Computed values

- Cs2F2H4K3Na in C2, No. 5: HSE06 (remark: doubtful: it includes the strain energy of another functional's geometry) enthalpy of formation -1.01 eV/atom
- Al3Pd2Y in P6/mmm, No. 191: HSE06 enthalpy of formation -1.00 eV/atom
- AlGePt2Sr in I-4m2, No. 119: PBEsol enthalpy of formation -0.85 eV/atom
- CuHf3N4 in Pm-3m: OFR2 enthalpy of formation -1.52 eV/atom
- Ba2ClN in R-3m, No. 166: optB88-vdW (remark: doubtful: it includes the strain energy of another functional's geometry) enthalpy of formation -1.59 eV/atom
- ReTa in Pm-3m, No. 221: SevenNet-0 (machine-learned potential) enthalpy of formation -0.41 eV/atom
- HgPd5 in Cmmm, No. 65: r²SCAN+SOC enthalpy of formation -0.13 eV/atom
- NiRhScY in F-43m, No. 216: LDA enthalpy of formation -0.64 eV/atom